DFT results

* Mg4IrCu in P4/mmm, neutral antisite Cu on the Mg sublattice (Cu_Mg) (13-fold site), 24-atom cell, μi = μi(pure element): AM05 (remark: doubtful: it includes the strain energy of another functional's geometry) formation enthalpy 0.79 eV
* Hf5In3 in P6_3/mcm, neutral Hf interstitial (Hf_i), 32-atom simulation cell, In-rich chemical potentials: PET-OMat-S (machine-learned potential) formation enthalpy 2.11 eV
* Nb5Ga2Sb in I4/mcm, neutral Nb interstitial (Nb_i), 32-atom cell, μi = μi(pure element): SOGGA (remark: doubtful: it includes the strain energy of another functional's geometry) formation enthalpy 4.17 eV
* ScZnSn in Pnma, neutral vacant Zn site (Va_Zn), 24-atom cell, μi = μi(pure element): MACE-MPA-0 (machine-learned potential) formation enthalpy 0.09 eV
* La2H2Cl3I in P3m1, neutral Cl interstitial (Cl_i), 32-atom cell, μi = μi(pure element): PBEsol+D3(BJ) (remark: doubtful: it includes the strain energy of another functional's geometry) formation enthalpy 0.72 eV
* Cu2InO4 in I4_1/a, neutral interstitial He atom (He_i), 28-atom cell, μi = μi(pure element): DFT-PBEsol (remark: doubtful) formation enthalpy 2.69 eV
* Ti2Ta2Co in I4/mmm, neutral Ti-on-Co antisite, 25-atom cell, from the pure elements: BEEF-vdW (remark: doubtful: it includes the strain energy of another functional's geometry) formation enthalpy 1.11 eV
* Zn7S6Te in R3m, neutral vacant Zn site (Va_Zn) (site 6 of 7), 42-atom cell, μi = μi(pure element): TM (remark: doubtful: it includes the strain energy of another functional's geometry) formation enthalpy 2.18 eV